Calculated properties

formula; case; theory; remark; result
Si0.5Ge0.5(100), mixed dimers with OH on Si and H on Ge, on alternate sides of the dimer row; recoil ejection of GeH from the surface, kick along the outward normal to the group GeH as a whole, which has 3 Ge-Si bonds to the surface and whose Ge lies 2.14 Å below the highest atom, 1.22 nm² cell at 0 K; r2SCAN+rVV10 on r2SCAN geometries; not checked against measurements; energy required to fully detach neutral GeH without re-optimisation of either fragment 6.46 eV
fluorinated monoclinic HfO2(001), with 7.6 bridging F per nm², then modified (added HF: 0.9 per nm²); recoil ejection of H from the surface, kick along the outward normal to the H atom, which has 1 H-O bond to the surface and lies 0.04 Å below the highest atom, 1.06 nm² cell at 0 K; RPBE on r2SCAN geometries; not checked against measurements; energy cost of removing a neutral hydrogen atom with all atomic positions fixed 5.12 eV